{"compound": "ZrMoGe", "space_group": "#62", "system": "(100) surface, 7.0 Å thick layer", "method": "DFT-HSE06", "calculated E_g [eV]": 0.00}
{"compound": "BaHOBr", "space_group": "#62", "system": "(010) surface, 8.6 Å thick layer", "method": "HSEsol+SOC", "calculated E_g [eV]": 5.25}
{"compound": "Fe4PdPt4", "space_group": "#139", "method": "PBEsol+DMFT", "calculated E_g [eV]": 0.00}
{"compound": "Pd3AuSn", "system": "(001) film, about 9 Å thick (on the ordered crystal's own axes), with Sb for the outermost Sn", "method": "DFT-PBEsol", "calculated E_g [eV]": 0.00}
{"compound": "Zr2TiSn2Se10", "space_group": "#12", "system": "nanosheet, 2L", "method": "HSE06+D3", "calculated E_g [eV]": 0.92}
{"compound": "BaSrCuGe", "space_group": "#160", "method": "DFT-HSE06", "calculated E_g [eV]": 0.00}
{"compound": "Ru2Ir2CuAl3", "space_group": "#166", "system": "(10-10) surface, 3.6 Å thick layer", "method": "DFT-HSE06", "calculated E_g [eV]": 0.00}
{"compound": "NaMg2AlSe4", "space_group": "#121", "system": "(100) surface, 15.7 Å thick layer", "method": "DFT-PBEsol", "calculated E_g [eV]": 1.64}
{"compound": "ordered Mg0.5Zn0.5S", "space_group": "#31", "system": "(110) surface, 10.1 Å thick layer", "method": "DFT-HSE06", "calculated E_g [eV]": 3.87}
{"compound": "TaPd", "space_group": "P4/mmm", "system": "(110) surface, 9.8 Å film", "method": "LDA (VWN)", "calculated E_g [eV]": 0.00}
{"compound": "Sc2Se2Te", "space_group": "#71", "method": "DFT (LDA)", "calculated E_g [eV]": 0.57}
{"compound": "Ca3AuSn3Ge2", "space_group": "P-62m", "method": "DFT-PBEsol", "calculated E_g [eV]": 0.00}